{"compound": "Ag₂CuAl₃", "space_group": "P-3m1", "method": "PET-OMat-S (machine-learned potential)", "E_f [eV atom⁻¹]": 0.00}
{"compound": "Sn₃NiN", "space_group": "Cmcm", "method": "optB88-vdW", "remark": "doubtful: it includes the strain energy of another functional's geometry", "E_f [eV atom⁻¹]": 0.19}
{"compound": "ScHBr₂", "space_group": "P6₃/mmc", "method": "HSE06+D3(BJ)", "E_f [eV atom⁻¹]": -1.70}
{"compound": "AgAl₄", "space_group": "C2/m", "system": "on the lattice of AgZn4", "method": "DFT (PBEsol)", "average nearest-neighbor distance [Å]": 2.684, "⟨d⟩ from the Al site to its 12 NNs [Å]": 2.739}
{"compound": "TaZrC₂", "space_group": "R3m", "method": "r2SCAN meta-GGA", "resistivity–mean free path product in the basal plane [10⁻¹⁶ Ω m²]": 10.49, "(ρλ)_c [10⁻¹⁶ Ω m²]": 18.95}
{"compound": "BaFeRhP2", "space_group": "I-4m2", "method": "HSE06 hybrid DFT", "volume [A^3/atom]": 18.6}
{"compound": "Cs₃AuI₂", "space_group": "I4/mmm", "system": "on the lattice of Rb3AuI2", "method": "r2SCAN+D3(BJ)", "remark": "without LO-TO splitting", "top zone-centre optical mode [cm⁻¹]": 102}
{"compound": "SiO2", "space_group": "P21/c", "system": "-2.4% biaxial strain in the (001) plane", "method": "Vashishta (force field)", "mean in-plane normal stress in the tension-positive convention [GPa]": -1.133}
{"compound": "Pd₅Sn", "space_group": "C2/m", "system": "+3% biaxial strain in the (010) plane, other dimensions held", "method": "PET-OMat-S (machine-learned potential)", "minimum optical phonon frequency ω_min at the Γ point (imaginary modes negative) [cm⁻¹]": 82.20}
{"compound": "NaAgTiF6", "space_group": "P312", "method": "DFT (PBEsol)", "Hill shear modulus [GPa]": 9.14, "aggregate Young's modulus Y (VRH) [GPa]": 24.69, "elastic stiffness constant C11 [GPa]": 49.74, "elastic stiffness constant C12 [GPa]": 31.34, "elastic stiffness constant C13 [GPa]": 16.87}
{"compound": "Zr₂N₂O", "space_group": "C2/m", "method": "DFT (PBEsol)", "E_f [eV atom⁻¹]": -2.16}
{"compound": "Rb₂HgF₅", "space_group": "P4/mmm", "method": "r2SCAN+SOC", "volume [A^3/atom]": 20.8}
{"compound": "GaClBr2", "space_group": "P1", "method": "PET-MAD-S 1.6+D3(BJ) (machine-learned potential)", "remark": "without LO-TO splitting", "top zone-centre optical mode [cm⁻¹]": 282}
{"compound": "BaIr", "space_group": "R-3m", "system": "at 4 GPa", "method": "DFT (PBEsol)", "average DOS within approximately ±0.2 eV of the Fermi level [states/eV per atom]": 0.888, "Fermi velocity averaged over the Fermi surface [10⁵ m/s]": 2.732, "maximum site-projected spin moment [Bohr magnetons]": 0.000}
{"compound": "Tl2ZnGeS4", "space_group": "I-42m", "system": "on the lattice of Tl2CdGeS4", "method": "TPSSh", "calculated bandgap energy [eV]": 1.54}
{"compound": "TiMoS₂Te₂", "space_group": "P-6m2", "method": "r2SCAN+rVV10", "remark": "without LO-TO splitting", "top zone-centre optical mode [cm⁻¹]": 366}
{"compound": "K2Sn2Se5O", "space_group": "P1", "method": "DFT (PBEsol)", "remark": "doubtful: it relaxed to a cell whose proportions differ from the given one's by over 8%", "calculated bandgap energy [eV]": 1.26}
{"compound": "Ti₃AlC", "space_group": "Pm-3m", "method": "N12", "minimum optical phonon frequency ω_min at the Γ point (imaginary modes negative) [cm⁻¹]": 276.7}
{"compound": "V₃CrMo", "space_group": "Cmcm", "method": "PET-OMat-S (machine-learned potential)", "Hill shear modulus [GPa]": 36.35, "aggregate Young's modulus Y (VRH) [GPa]": 102.9, "ω_max(Γ) of the simulation cell [cm⁻¹]": 289.2, "alloy formation enthalpy from the I4/mmm parent compounds V₃Cr₂ and V₃Mo₂ [meV atom⁻¹]": 18.37, "νH": 0.415, "longitudinal sound velocity vl (polycrystalline) [km s⁻¹]": 5.809}
{"compound": "SrPdAuSi₂", "space_group": "I-4m2", "system": "+1.2% uniaxial strain along [110]", "method": "HSE06 hybrid DFT", "remark": "without LO-TO splitting", "top zone-centre optical mode [cm⁻¹]": 337}
{"compound": "Ca₃W₂O₉", "space_group": "R-3m", "method": "HSE06+BSE", "binding energy E_bind of the lowest momentum-direct exciton [eV]": 0.567, "energy of the first bright exciton [eV]": 3.335, "BSE refractive index at 589 nm": 2.280}
{"compound": "ZrGa2", "space_group": "P6/mmm", "system": "+3% shear strain between [0001] and [11-20]", "method": "HSE06 hybrid DFT", "remark": "without LO-TO splitting", "top zone-centre optical mode [cm⁻¹]": 301}
{"compound": "V2Mn", "space_group": "I4/mmm", "system": "-1.5% biaxial strain in the (110) plane, other dimensions held", "method": "DFT (PBEsol)", "average DOS within approximately ±0.2 eV of the Fermi level [states/eV per atom]": 0.465, "Fermi velocity averaged over the Fermi surface [10⁵ m/s]": 5.505, "total energy per atom referenced to zero strain [meV atom⁻¹]": 9.251, "mean in-plane normal stress in the tension-positive convention [GPa]": -8.709}
{"compound": "SrPtBi₂", "space_group": "Cmmm", "method": "HSE06 hybrid DFT", "remark": "doubtful", "Fermi velocity averaged over the Fermi surface [10⁵ m/s]": 5.642}